amorphous form of InGaZnO4, 13 O atoms (those within 4 Å of the defect) at an O vacancy holding one H (charge -1; as H on metal; the missing O was bonded to 1 In, 1 Ga and 1 Zn; nearest metals Zn at 2.0 Å, In at 2.1 Å, Ga at 2.2 Å, Ga at 2.6 Å and Ga at 2.9 Å) / r2SCAN (remark: not checked against measurements; a learned potential made the glass; it may ionize in a larger cell; metals trap two of the electrons, and in HSE06 such forms are almost never as stable as charge +1; without the cell's charged background, about 0.2 eV higher per unit of positive charge) / mean initial-state ΔEB(O 1s) relative to the same atoms with no defect: -0.09 eV